Computed values

HSE06 on r2SCAN+rVV10 geometries gives 3L MoS₂ (AbA/BcB/CbC) (sites lettered from the bottom, anions in capitals) (remark: not checked against measurements) a calculated energy band gap of 1.58 eV.
ωB97M-V/C-PCM//B3LYP-D4 predicts that H₂SO₄-mediated Si–O bond scission in the SiO₂ model cluster Si(OH)₃-OSi(OH)₃ in water (3 further explicit waters, etchant at 1 mol/L, its parts already together, associative path) (remark: this method missed its lab check) has a Gibbs energy change ΔG for forming the prereaction complex from the separated reactants at 25 °C of 4.1 kJ/mol, a ΔG_TS1 referenced to the separate reactants (Si–O bond making and H transfer, T = 25 °C) of 60.5 kJ/mol, a G(first intermediate, adduct) − G(separated reactants) at 25 °C of 55.0 kJ/mol, a free energy of the hydrogen-transfer transition state TS2 with respect to the isolated reactants at 25 °C of 66.1 kJ/mol, a Gibbs free energy of the second intermediate (adduct) relative to the separated reactants at 25 °C of 51.8 kJ/mol and a ΔG of the product complex vs. separated reactants (25 °C) of 22.8 kJ/mol.
r2SCAN on r2SCAN+rVV10 geometries gives a free-standing (100) film of 5 cation layers cut from body-centred tetragonal (P42/mnm) GaN (indexed on a 5.5 × 5.5 × 3.2 Å cell, bare) (remark: not checked against measurements) an E_surf (mean of both faces) of 1.29 J/m², an energy relative to bulk wurtzite (P63mc) of 394.4 meV per cation, an energy of the crystal that it was cut from relative to the bulk wurtzite (P63mc) phase of 112.8 meV per cation and an absolute difference in E_vac between the top and bottom surfaces of 0.00 eV.
ωB97M-V//ωB97X-D3(BJ) gives the gas-phase dissociation tBu-dad → (CH3)2CNCHCHNC(CH3)3 + CH3 (parent molecule: 1,4-di-tert-butyl-1,4-diazabutadiene) (remark: not checked against measurements) a BDE(0 K) of 2.86 eV.